{"formula": "RbAu3S2", "sg": "C2/m, No. 12", "xc": "PBE+D3(BJ)", "remark": "doubtful", "hole mass (harmonic mean over directions) [m_e]": 1.474}
{"formula": "ReSSe", "sg": "P-1, No. 2", "case": "+1% biaxial strain in the (001) plane", "xc": "DFT-LDA", "mean electron effective mass [electron masses]": 0.69}
{"formula": "ordered Ge0.25Si0.75", "sg": "Imm2, No. 44", "case": "+1.5% biaxial strain in the (010) plane", "xc": "r2SCAN meta-GGA", "energy relative to the unstrained cell [meV/atom]": 6.330, "mean in-plane stress, positive in tension [GPa]": 3.273}
{"formula": "Co6Pd", "sg": "P-3m1, No. 164", "case": "-1.5% biaxial strain in the (0001) plane", "xc": "PET-OMat-S (machine-learned potential)", "energy relative to the unstrained cell [meV/atom]": 6.359, "mean in-plane stress, positive in tension [GPa]": -5.960}
{"formula": "Pb2SnSe3", "sg": "Pmmm", "case": "at 1.5 GPa", "xc": "DFT (PBE)", "density of states within about 0.4 eV of the Fermi level [states/eV per atom]": 0.385}
{"formula": "Fe2Pt3Ni", "sg": "P2/m, No. 10", "case": "+1.5% shear strain between [001] and [010]", "xc": "MACE-MPA-0 (machine-learned potential)", "energy relative to the unstrained cell [meV/atom]": 0.776, "shear stress [GPa]": 1.192}
{"formula": "ordered Ge1.5Si1.5N4", "sg": "Imm2, No. 44", "case": "+1.5% biaxial strain in the (100) plane", "xc": "MACE-MPA-0 (machine-learned potential)", "volume [Å³ per atom]": 9}
{"formula": "LaTi2ScO6", "sg": "Cm, No. 8", "xc": "DFT-LDA", "density of states within about 0.2 eV of the Fermi level [states/eV per atom]": 0.370}
{"formula": "Mg2SbBr", "sg": "R-3m, No. 166", "xc": "DFT (PBE)", "lowest optical phonon at the zone centre (negative if imaginary) [cm⁻¹]": -35.01}
{"formula": "TaWMoP3", "sg": "Cm", "xc": "vdW-DF-cx", "volume [Å³ per atom]": 15}
{"formula": "CoBr2", "case": "freestanding sheet", "xc": "DFT (PBE)", "electron affinity [eV]": 5.6}
{"formula": "ZnSiPBi", "sg": "R3m, No. 160", "xc": "DFT (PBE)", "volume [Å³ per atom]": 25}